Calculated properties

[vdW-DF3-opt1] Hf3ZrRh2 in P4/mmm, neutral Rh vacancy, 24-atom cell: DOS near EF (about ±0.4 eV) = 0.903 states/eV per atom
[DFT-HSE06] Al2Cs2P2S(010) surface in C2/m, 4.0 Å thick layer: electron affinity χ = 1.40 eV
[DFT-PBEsol] Co4CuSc5 in P4/mmm: DOS near EF (about ±0.2 eV) = 0.522 states/eV per atom, Voigt–Reuss–Hill shear modulus = 54.66 GPa, VRH-averaged elastic modulus E = 142.7 GPa, elastic constant C11 = 201.7 GPa, elastic constant C12 = 86.90 GPa, elastic constant C13 = 82.60 GPa
[DFT-r2SCAN] W4Mo4CoNi in P1: cell volume per atom = 15.0 Å^3/atom
[optB86b-vdW] MnMoV2(110) surface in Fm-3m, 10.4 Å thick layer: E_vac − EF = 4.77 eV
[DD-r2SCANH] GeGa2O4 in Ama2: theoretical largest energy gap near the Fermi level = 5.942 eV, theoretical energy gap between occupied and unoccupied states = 5.942 eV
[DFT-PBEsol] Al2C2NbTi3 in P3m1, neutral Ti vacancy (V(Ti)) (site 2 of 3), periodic cell with 32 atoms: DOS near EF (about ±0.4 eV) = 0.575 states/eV per atom
[PET-OMAD-S (machine-learned potential)] Ga4Si2TeSe in I-4: Voigt–Reuss–Hill shear modulus = 29.32 GPa, VRH-averaged elastic modulus E = 75.18 GPa, maximum phonon frequency at Γ (simulation cell) = 401.2 1/cm, energy of mixing ΔE_mix (reference states: Ga2SiTe and Ga2SiSe, both in space group I-42d) = 6.920 meV atom⁻¹, isotropic Poisson ratio (VRH) = 0.282, longitudinal wave speed cL in a polycrystal = 4.551 km s⁻¹
[HISS] Mg2WRh3 in P4/mmm: DOS near EF (about ±0.4 eV) = 0.432 states/eV per atom
[DFT-PBEsol] Y5ScAs3Te3 in Cm: DOS near EF (about ±0.4 eV) = 0.387 states/eV per atom, energy of mixing ΔE_mix (reference states: Sc2AsTe and Y2AsTe, both in space group R-3m) = 7.971 meV atom⁻¹
[PET-OMat-S (machine-learned potential)] Ca2Pd3Sb in P63/mmc: lowest Γ-point phonon frequency excluding acoustic modes (imaginary reported as negative) = 58.82 1/cm
[DFT-PBEsol] ordered In0.5Ga0.5N(100) surface in Pmc21, 8.3 Å thick layer: surface energy = 1.56 J m-2
[DFT-PBEsol] elemental iron, (0001)-cut slab, approx. thickness 8 Å, In instead of the outermost Fe: DOS near EF (about ±0.2 eV) = 0.926 states/eV per atom, DOS spin polarization near EF = 5.45 %, largest single-site spin moment (m_max) = 0.871 Bohr magnetons
[DFT-PBEsol] strontium sulphite(010) surface in P21/m, 5.3 Å thick layer: ionisation energy = 5.90 eV
[DFT-HSE06] BaHInSn in P3m1, Pb dopant on an In site (Pb(In)), 1/9 substitution: theoretical largest energy gap near the Fermi level = 0.214 eV, theoretical energy gap between occupied and unoccupied states = 0.000 eV
[mBEEF] Al16Ir7Ti6 in Fm-3m (remark: doubtful): DOS near EF (about ±0.4 eV) = 0.510 states/eV per atom
[BLYP] AsClCu2(11-20) surface in P3m1, 8.3 Å thick layer: E_vac − EF = 5.06 eV
[HISS] PtPd8Sn2 in Immm, (001) surface, 17.8 Å film: DOS near EF (about ±0.2 eV) = 0.342 states/eV per atom
[DFT-PBEsol] W5Ag2 in C2/m, (110) surface, 4.4 Å film: DOS near EF (about ±0.2 eV) = 0.939 states/eV per atom
[rVV10] TaSn3S8 in P-3m1: DOS near EF (about ±0.4 eV) = 0.222 states/eV per atom
[DFT-PBEsol] Ti4SnN2O in P-6m2, neutral N interstitial, 32-atom cell, from the pure elements: E_f = 1.04 eV
[DFT-r2SCAN] Ge2Si7Sn3 in Pm, C dopant on a Ge site (C(Ge)) (next to 2 Si and 2 Sn), 1/4 substitution: cell length a = 6.977 angstrom, unit cell dimension b = 4.009 angstrom, unit cell dimension c = 9.732 angstrom, average distance from the dopant site to its 4 nearest neighbors = 2.140 angstrom, atomic volume change ΔΩ/Ω0 = -4.613 %
[M11-L] ordered W0.75Mo0.25 in P4/mmm: DOS near EF (about ±0.4 eV) = 0.364 states/eV per atom
[r2SCAN+D3(BJ)] magnesium pyrovanadate(110) surface in C2/m, 15.1 Å thick layer: surface energy = 0.84 J m-2